Computed values

CaNiIr (Imma, No. 74) / r²SCAN / density 9.86 g/cm³ / energy above competing phases 20 meV/atom / cohesive energy 5.01 eV/atom / states at Fermi level 0.65 per eV per atom
Cs2Zn3Te4 (Ibam) / r²SCAN / density 5.10 g/cm³ / energy above competing phases -15 meV/atom / cohesive energy 2.52 eV/atom
Zr$_{3}$Al$_{3}$N (Fd$\bar{3}$m, No. 227) / r²SCAN / density 5.31 g/cm³ / energy above competing phases 38 meV/atom / cohesive energy 5.60 eV/atom / states at Fermi level 0.47 per eV per atom
Y$_{3}$C (Immm, No. 71) / r2SCAN+rVV10 / density 4.49 g/cm³ / energy above competing phases 51 meV/atom / cohesive energy 5.46 eV/atom / states at Fermi level 0.65 per eV per atom
Pr$_{4}$Al$_{3}$Si (Pmm2, No. 25) / r²SCAN / density 5.04 g/cm³ / energy above competing phases 23 meV/atom / states at Fermi level 0.63 per eV per atom
YTaN$_{3}$ (P2$_{1}$/c, No. 14) / r²SCAN / density 8.16 g/cm³ / energy above competing phases 123 meV/atom / cohesive energy 6.66 eV/atom
Ta$_{6}$C$_{3}$N (R3, No. 146) / r²SCAN / density 14.91 g/cm³ / energy above competing phases 75 meV/atom / cohesive energy 8.25 eV/atom / states at Fermi level 0.45 per eV per atom
Ti3Tc2Pd (P4/mmm) / r²SCAN / density 8.19 g/cm³ / energy above competing phases -19 meV/atom / cohesive energy 5.76 eV/atom / states at Fermi level 0.34 per eV per atom
Ba$_{4}$Y$_{2}$O$_{7}$ (P2$_{1}$/c, No. 14) / r²SCAN / density 5.63 g/cm³ / energy above competing phases 87 meV/atom / cohesive energy 5.91 eV/atom
3R-niobium(IV) selenide / r2SCAN+D3 / density 6.23 g/cm³ / energy above competing phases -44 meV/atom / states at Fermi level 0.37 per eV per atom [observed: NbSe2 (2H, P63/mmc): density 6.3 g/cm³]
corundum-type dititanium trioxide (R$\bar{3}$c, No. 167) / r²SCAN / density 4.63 g/cm³ / energy above competing phases -21 meV/atom / cohesive energy 6.74 eV/atom [observed: density 4.56 g/cm³, cohesive energy 6.666 eV per atom]
ZnSn(BO$_{3}$)$_{2}$ (R$\bar{3}$, No. 148) / r2SCAN+rVV10 / density 5.25 g/cm³ / energy above competing phases 6 meV/atom / cohesive energy 5.74 eV/atom